We ran GW (G₀W₀@PBE) on Cu2O (space group Pn-3m) (+3% uniaxial strain along [111]) and found that its theoretical min. direct gap is 1.200 eV. Measurements on unstrained Cu2O (cuprite, Pn-3m) find a band gap of 2.06 eV.
We ran PBEsol on wurtzite cadmium telluride (space group P6₃mc) (started as Cmc21) and found that its ΔHf is -0.38 eV/atom. Experimentally, CdTe (F-43m) has a formation enthalpy of -24.3 kcal/mol, or -0.5269 eV/atom (298 K).
When Ag₅CuSn₆ (space group P3̄m1) is calculated with PBE+D3(BJ), the atomic volume is 22.0 Å³/atom.
When Ti₃CrMo₂N₆ (space group P6̄) (+1.5% biaxial strain in the (0001) plane) is calculated with RPBE, the average DOS within approximately ±0.4 eV of the Fermi level is 0.303 states/eV per atom, the spin polarisation in the vicinity of the Fermi level is 33.44 % and the maximum atom-resolved spin moment is 0.887 Bohr magnetons.